First-principles data

Ti5V3N2 in I4/mmm / PBEsol / bulk modulus B$_0$ 196 GPa
ScNiCu in I4mm, Pt substituting for Cu, 1 in 9 / SG4 / substitution energy E$_{sub}$ -1.14 eV
ScNbSi in P4/nmm, (100) face, 7.7 Å thick layer / PET-OMAD-S (machine-learned potential) / γ$_{surf}$ 1.98 J/m2
ε-indium monoselenide in P$\bar{6}$m2, two-dimensional structure, 3-layer slab / HSE06@PBE / IP 5.88 eV
Hf2ZrSn2S10 in Cm / rVV10 (remark: doubtful: the gap is so narrow that the bands may be inverted) / CBM effective mass 0.48 m_0
Al$_3$Ga$_3$PAs$_5$ in R3 / PET-OMat-S (machine-learned potential) / VRH shear modulus G 40.52 GPa / Hill-averaged Young's modulus 100.4 GPa / C11 122.4 GPa / C12 41.19 GPa / C13 27.12 GPa / C33 141.1 GPa
FeSi-type RuGe, substitutional Zr impurity at the Ru site, sublattice concentration 1/16 / AM05 (remark: doubtful) / net spin magnetization integrated over the cell 0.106 μB / highest spin moment of any atom 0.013 μB
La5As4Bi in I4/mmm, (110) surface, 12.4 Å film / rev-vdW-DF2 (remark: doubtful: it includes the strain energy of another functional's geometry) / γ$_{surf}$ 0.68 J/m2
Hf$_2$Co$_3$Si$_4$ in P2$_1$/c, (001) face, 4.8 Å thick layer / r2SCAN / DOS within ~0.2 eV of E$_F$ 0.667 states/eV per atom
Mg2HfGa5 in P-1 / r²SCAN+SOC (remark: doubtful) / DOS within ~0.4 eV of E$_F$ 0.333 states/eV per atom
M-gadolinium niobate, (010) face, 11.0 Å thick layer / PBEsol / highest spin moment of any atom 6.870 μB
BaMgPdZn in R3m / HISS / DOS within ~0.4 eV of E$_F$ 0.461 states/eV per atom
Y$_2$PtSi$_3$ in P6/mmm / AM05 / DOS within ~0.4 eV of E$_F$ 0.336 states/eV per atom
AgNi2GaF8 in Cmmm / HISS (remark: doubtful) / hole effective mass (harmonic mean over directions) 2.651 m_0
Ru$_3$PtGeSi$_3$ in P4mm, (110) face, 10.6 Å thick layer / r2SCAN / average distance from each atom to its closest neighbor 2.457 Å / extent of the slab's atomic coordinates along the surface normal 9.252 Å / minimum interatomic distance 2.331 Å
Zr$_2$Ni$_2$Sb, (100) slab, film thickness ~10 Å, plane indexed on the ordered lattice, Co replacing the outermost Ni atoms / PBEsol+DMFT / largest persistent d-electron local moment in the paramagnet 0.184 μB / maximum instantaneous local moment of a d shell 1.445 μB / quasiparticle mass enhancement 1/Z 1.148